Compound; Space group; Case; Functional; Remark; Result
Si₂ON₂; Cmc2₁; substitutional Sb on the Si site; DD-RSH-CAM; "a charge may not be stable; the host's gap may be too wide; this method missed its lab check"; "transition level above valence band (+1/0) 4.32 eV; transition level below conduction band (+1/0) 3.79 eV; transition level above valence band (0/-1) 4.42 eV; transition level below conduction band (0/-1) 3.68 eV"
clean W(110) surface; -; "MoO2Cl2 adsorbed on a full inhibitor layer of butanal (bound by butanal → C4H7O* + ½ H2; 4.0 per nm²), 10 Pa gas pressure, 1.48 nm² cell"; transition-state theory on r2SCAN+rVV10; "not checked against measurements; with estimated vibrations"; log10 of the equilibrium fractional coverage by the intact molecule, ignoring reactions (400 °C) -2.7
C; Fd-3m; Na on C's site, neutral, 3 unpaired electrons, 1e20 defects/cm³; r2SCAN + T-matrix and Boltzmann transport; "this method missed its lab check; leaves out scattering by the defect's spin or reorientation; rough, as a distortion around the defect is nearly unstable"; "mean phonon-defect scattering rate from the mass change alone (4 THz) 0.038 ns⁻¹; mean phonon-defect scattering rate from the mass change alone (6 THz) 0.21 ns⁻¹; mean phonon-defect scattering rate from the mass change alone (8 THz) 0.80 ns⁻¹; mean phonon-defect scattering rate from the mass change alone (12 THz) 7.4 ns⁻¹; mean phonon-defect scattering rate from the mass change alone (16 THz) 49 ns⁻¹; mean phonon-defect scattering rate from the mass change alone (24 THz) 44 ns⁻¹"
the gas-phase dissociation SeH(NHMe)⁻ (in loosely held pieces) → Se(NHMe)⁻ + H; -; -; ωB97M-V//ωB97X-D3(BJ); not checked against measurements; dissociation energy at 0 K 1.76 eV
TiN; Fm-3m; Si diffusion by exchange with a vacancy, occupying the Ti lattice site, associated with a missing Ti atom; r2SCAN; not checked against measurements; solute-vacancy binding energy (positive if they attract) 0.37 eV
single gas-phase pair of neutral Ni and Br atoms; -; lowest-lying state found, classical elastic scattering, repulsive part of the interaction, Br initially at rest, vs. Ni lab kinetic energy; scalar-relativistic r2SCAN; not checked against measurements; "nuclear stopping cross section (at 173 eV) 307 eV Å²; nuclear stopping cross section (at 520 eV) 590 eV Å²; nuclear stopping cross section (at 1735 eV) 1100 eV Å²; nuclear stopping cross section (at 5204 eV) 1680 eV Å²"
an NbOI2-type monolayer of NbOBr2; -; at +2% biaxial strain, in a form with the cell's two metals shifted opposite ways, on the polar form's lattice; r2SCAN; not checked against measurements; energy relative to the polar form 15.04 meV per 8-atom cell
initially bare Cu(111), after adsorbing 9.1 I per nm²; -; 0.66 nm² cell; rev-vdW-DF2//r2SCAN+rVV10; "a rebuilt layer, which a real surface needn't reach; r2SCAN+rVV10 missed its lab check on level shifts"; "work function 6.25 eV; change in work function from the unmodified surface 1.19 eV"
unsupported 6-cation-layer Hf₀.₅Zr₀.₅O₂ (001) slab cleaved from the monoclinic P21/c phase; -; alternating planes of hafnium and zirconium, 1 by 2 cell, pristine surfaces; r2SCAN+rVV10; not checked against measurements; "mean bond length of O bound to 2 cations (at the surface) 1.97 Å; mean Bader charge of O bound to 2 cations (at the surface) -1.23 e; mean bond length of O bound to 3 cations (at the surface) 2.10 Å; mean Bader charge of O bound to 3 cations (at the surface) -1.33 e; mean bond length of O bound to 4 cations (at the surface) 2.24 Å; mean Bader charge of O bound to 4 cations (at the surface) -1.38 e"
TiCl₄⁻ + H₂O⁺ ion-pair channel of gas-phase TiCl₄(OH₂) under electron impact; -; -; ωB97M-V//ωB97X-D3(BJ); not checked against measurements; thermochemical threshold energy at 0 K 9.69 eV
bare α-Al2O3(0001); -; "C atom (bonded to 2 H and 2 C; one of 2 alike) of intact adsorbed Ru(EtCp)2, coverage 0.73 per nm²"; r2SCAN ΔSCF on r2SCAN+rVV10 geometries; not checked against measurements; "core-level C 1s binding-energy shift (relative to C bonded to 2 H and 2 C in gaseous Ru(EtCp)2) -0.02 eV; initial-state part of the C 1s shift (relative to C bonded to 2 H and 2 C in gaseous Ru(EtCp)2) 0.84 eV; final-state (screening) part of the C 1s shift (relative to C bonded to 2 H and 2 C in gaseous Ru(EtCp)2) -0.86 eV"
(101) face of alpha-cristobalite SiO₂ carrying 4.9 hydroxyls per square nanometre as single silanols; -; "Si atom (in C7H9O2Si; bonded to 2 O and C, and to O of the surface) of the adsorbed product of the step O-SiPh(OMe)2* + H2O → O-SiPh(OH)(OMe)* + MeOH (earlier: SiPh(OMe)3 binds at O-H and loses OMe as MeOH), surface concentration Γ = 0.61 nm⁻²"; r2SCAN on r2SCAN+rVV10 geometries; the product may have lower forms; "Bader charge of Si (ground state) 3.10 e; Bader charge of Si (with the core hole, counting its charge) 2.93 e; adsorbate's gain of Bader electrons with the core hole (which overstates the charge transfer) 0.21"
amorphous Ta₂O₅ with 4.7×10¹⁴ OH/cm²; -; "reaction [C5H7O2]* + MoCl5 → Cl* + [C5H7O2]MoCl4* at a full inhibitor layer of acetylacetone (enol) (bound by Hacac + OH* → C5H7O2* + H2O; 3.1 per nm²), less one molecule per cell,, lateral cell area: 1.27 nm²"; rev-vdW-DF2//r2SCAN+rVV10; "not checked against measurements; one patch of a glass that a learned potential made; the slab has a lower form"; "transition-state energy (relative to the separated reactants) 0.18 eV; activation barrier (from the adsorbed state) 1.42 eV"
gas-phase EI fragmentation pathway TeHCl + e⁻ → TeH + Cl⁺ + 2e⁻; -; -; ωB97M-V//ωB97X-D3(BJ); not checked against measurements; thermochemical threshold energy at 0 K 15.45 eV
hydroxylated (-111) surface of monoclinic ZrO₂, with 4.5 bridging OH groups per nm²; -; "reaction MoCl5 → MoCl4* + Cl* at a full inhibitor layer of aniline (bound by aniline + OH* → C6H6N* + H2O; 2.3 per nm²), 10 Pa gas pressure, 1.33 nm² cell"; transition-state theory on optB88-vdW//r2SCAN+rVV10; "not checked against measurements; an unconfirmed saddle; other bonds change too; the product can fall back, so it assumes a further step that takes 1 s; with estimated vibrations"; "log10 of the net rate per site in s⁻¹, ignoring competing reactions (250 °C) -1.3; log10 of the net rate per site in s⁻¹, ignoring competing reactions (400 °C) -1.4; log10 of the net rate per site in s⁻¹, ignoring competing reactions (550 °C) -3.4"
the gas-phase protolysis MoOCl4 + H2O2 → MoO(OOH)Cl3 + HCl; -; -; r2SCAN-D4//ωB97X-D3(BJ); the same calculation in ωB97M-V missed its lab check on transition metals' reaction enthalpies; reaction enthalpy at 298 K -23.2 kJ/mol
bare bixbyite In₂O₃(111) surface; -; ligand transfer O* + SiF4 → O-SiF3* + F*, which hands F to a top In atom (originally bonded to 5 O), lateral cell area of 1.78 nm²; RPBE//r2SCAN+rVV10; not checked against measurements; adsorption energy before reaction (negative if bound) -0.01 eV
CH₃CH(CH₂)CH₃ ligand detachment from Ir(CH₃CH(CH₂)CH₃)F₅* to give IrF₅* and CH₃CH(CH₂)CH₃* on the Al/Ir termination of IrAl(110); -; -; harmonic transition-state theory on r2SCAN+rVV10//rev-vdW-DF2; "the same calculation in rev-vdW-DF2 missed its lab check on barriers; the barrier may be far too high, as the path may not begin at the reactant's lowest pose; only an estimate, as no saddle converged"; log10 of the backward rate constant in s⁻¹ (300 °C, per site at unit coverages) 3.9
Si; Fd-3m; cleavage fracture on a (111) plane decorated with Mg_Si substitutional defects, magnesium sheet concentration 1.95/nm², equivalent to 1 in every 4 primitive planar cells, neutral supercell, split at an interlayer distance of 2.36 Å and then relaxed, Mg on the exposed face; r2SCAN; "may depend on the slab's thickness; on a k-mesh that may miss the band edges"; calculated band gap of the slab (with its surface states) 0.38 eV
gas-phase dissociation MoCl3(OtBu) → MoCl2(OtBu) + Cl; -; -; PBE0-D3(BJ)//ωB97X-D3(BJ); not checked against measurements; bond dissociation energy at 0 K 3.43 eV
cation-deficient wurtzite AlN with 2.08% of cation sites vacant to compensate O on 6.25% of anion sites; -; (0001) film, biaxial misfit strain +3%, Al₄₇N₄₅O₃ computational cell; r2SCAN+rVV10; -; "mean Bader charge of Al 2.50 e; mean Bader charge of N -2.49 e; mean Bader charge of O -1.76 e"
gaseous PbOCl; -; name: chlorooxolead; ωB97M-V//ωB97X-D3(BJ); -; "O 2p share of the orbital emptied by vertical ionization 48 %; Cl 3p share of the orbital emptied by vertical ionization 20 %; Pb 6s share of the orbital emptied by vertical ionization 14 %; Pb 6p share of the orbital emptied by vertical ionization 14 %; root-mean-square radius of the orbital emptied by vertical ionization 2.0 Å"
gaseous CoF4; -; name: cobalt tetrafluoride; r2SCAN-D4//ωB97X-D3(BJ); not checked against measurements; "vertical ionization energy 14.12 eV; vertical electron affinity 4.16 eV; adiabatic electron affinity 4.62 eV; anion vertical detachment energy 4.93 eV"
amorphous HfO2 with 6.7 OH per nm²; -; "reaction Hf(NEtMe)4 → HfC12H32N4(H)* (in which the surface's O-H bond parts, with what it took from the surface in brackets; Hf(NEtMe)4 = tetrakis(ethylmethylamido)hafnium) at a full inhibitor layer of (dimethylamino)trimethylsilane (bound by SiMe3(NMe2) + H* → SiC3H9* + C2H7N; 2.5 per nm²), less one molecule per cell,, 1.19 nm² cell, gas at 10 Pa"; transition-state theory on r2SCAN+rVV10; "not checked against measurements; a product has no bond to the surface, and might desorb; crowded by its periodic images; one patch of a glass that a learned potential made; the product can fall back, so it assumes a further step that takes 1 s; with estimated vibrations"; "log10 of the net rate per site in s⁻¹, ignoring competing reactions (150 °C) -8.4; log10 of the net rate per site in s⁻¹, ignoring competing reactions (250 °C) -10.7; log10 of the net rate per site in s⁻¹, ignoring competing reactions (350 °C) -12.2"
reaction HMe-amd* → Me-amd* + H* on Al-terminated RuAl(100); -; HMe-amd: N,N'-dimethylacetamidine, Me-amd: N,N'-dimethylacetamidinate; r2SCAN+rVV10//rev-vdW-DF2; not checked against measurements; reaction energy (each species adsorbed separately) -0.65 eV
w-GaN:Lu with Lu at 8.33% of cation sites; -; (0001) film, biaxial strain ε = 0%, one Ga₄₄Lu₄N₄₈ quasirandom cell, no domain walls; r2SCAN; not checked against measurements; "piezoelectric constant e33 0.97 C/m²; piezoelectric constant e31 -0.45 C/m²; piezoelectric constant e15 -0.27 C/m²; piezoelectric constant e31,f of a clamped film -0.75 C/m²"
gas-phase electron–MoH₂ collision process yielding the MoH⁺ fragment ion, a neutral H atom and 2 free electrons; -; -; B2GP-PLYP-D3(BJ)//ωB97X-D3(BJ); not checked against measurements; thermochemical threshold energy at 0 K 9.90 eV
stepped (000-1) surface of 4H-SiC (bilayer step height), all other surface sites capped by H; -; reaction PH3(g) → PH2* + H* (dissociative adsorption) at two neighbouring atoms of a step's edge (bare Si and bare Si), 2.62 nm² slab cell; rev-vdW-DF2//r2SCAN+rVV10; "not checked against measurements; a structure isn't fully relaxed; its electronic state is in doubt"; "adsorption energy before reaction (negative if bound) -0.77 eV; reaction energy (from the separated reactants to the product) -3.07 eV"
an extra Ga atom in amorphous SiOₓ with x = 1.5; -; charge +1, Fermi level at mid-gap, mean over cells' lowest sites; r2SCAN+rVV10 on r2SCAN geometries; "not checked against measurements; the glass is a bond-switching model"; "solution energy (against bulk Ga) 1.63 eV; solution energy (against a free Ga atom) -1.40 eV"
gaseous AsH; -; name: arsenic monohydride; PBE0-D3(BJ)//ωB97X-D3(BJ); not checked against measurements; "vertical ionization energy 9.63 eV; vertical electron affinity 1.02 eV; adiabatic electron affinity 1.03 eV; anion vertical detachment energy 1.02 eV"
Si–Si scission in Si(SiH₃)(OH)₂-SiH₃ (Si cluster model) by HO₂⁻ in water without O–O scission; -; 3 additional explicit H₂O, etchant at 1 mol L⁻¹, associative reaction path; DLPNO-CCSD(T)/CBS//B3LYP-D4 plus ωB97M-V/SMD solvation; this method missed its lab check; "Gibbs energy of the reactant complex relative to the separated reactants (25 °C) -14.2 kJ/mol; Gibbs energy of the first transition state relative to the separated reactants (Si-O forms, 25 °C) 16.7 kJ/mol; Gibbs energy of the intermediate relative to the separated reactants (adduct, 25 °C) -4.1 kJ/mol; Gibbs energy of the second transition state relative to the separated reactants (Si-Si breaks and H transfer, 25 °C) 18.7 kJ/mol; Gibbs energy of the product complex relative to the separated reactants (25 °C) -104.8 kJ/mol"
CoSi(100) slab with one Mg atom substituted at the Si site 4.4 Å below its Co/Si-terminated surface; -; -; r2SCAN+rVV10 on rescaled rev-vdW-DF2 geometries; "the same calculation in rev-vdW-DF2 missed its lab check on pure metals; the slab may have a lower magnetic state; the clean slab may be magnetic"; substitution energy (Mg taken from solid Mg, Si returned to solid Si) 1.51 eV